Task: estimate the r2SCAN ΔSCF on r2SCAN+rVV10 geometries result for a surface Co atom (bonded to 4 Si, and to N of the adsorbate; 0.7 Å above the adsorbate-free surface's top heavy atom) beside reacted N2O (split into N2 (on Co) and O (on Si)) on adsorbate-free CoSi2(111) cut to expose an intact Si-Co-Si sandwich layer (coverage 0.91 per nm²) (remark: its lab check passed, but had no case like this; its calibration, in a metal, may not carry over; other products may be lower).
Answer: Co 2p3/2 core-level binding energy relative to E_F (calibrated against one experimental peak) 778.20 eV

Task: estimate the PBEsol ΔSCF on r2SCAN+rVV10 geometries result for a surface Co atom (bonded to 2 H and 9 Co; 0.1 Å above the adsorbate-free surface's top heavy atom) beside reacted CoCp2 (split into C10H8Co (on Co) and 2 × H (on Co)) on clean Co(0001) (coverage 1.19 per nm²) (remark: its lab check passed, but had no case like this; its calibration, in a metal, may not carry over; other products may be lower; about the mean of a spin-split line).
Answer: Co 2p3/2 core-level binding energy relative to E_F (calibrated against one experimental peak) 778.21 eV

Q: What does PBEsol ΔSCF on r2SCAN+rVV10 geometries give for a Co atom (in a molecule with no bond to the surface; bonded to 5 C and Co; one of 2 alike) of intact adsorbed dicobalt hexacarbonyl tert-butylacetylene on CH3-functionalized a-SiO2 with 4.1 Si-CH3 sites per nm² (coverage 0.69 per nm²) (remark: its lab check passed, but had no case like this; one small patch, and a learned potential made the glass; its calibration, in a metal, may not carry over; less sure for a transition metal in a compound)?
A: The Co 2p3/2 XPS peak position on a binding-energy scale zeroed at the adsorbate-free surface's vacuum level and calibrated with one measured line is 785.88 eV.

Task: estimate the PBEsol ΔSCF on r2SCAN+rVV10 geometries result for a Co atom (in C5H5Co; bonded to 5 C, and to 3 Si of the surface) of the adsorbed product of the step Si-H* + CoCp2 → Si-Co(C5H5)* + CpH on dimerized Si(100) (2×1) with a monolayer of H, one on each dimer atom (coverage 0.85 per nm²) (remark: its lab check passed, but had no case like this; its calibration, in a metal, may not carry over; the product may have lower forms; about the mean of a spin-split line; less sure for a transition metal in a compound).
Answer: Co 2p3/2 XPS peak position on a binding-energy scale zeroed at the adsorbate-free surface's vacuum level and calibrated with one measured line 783.49 eV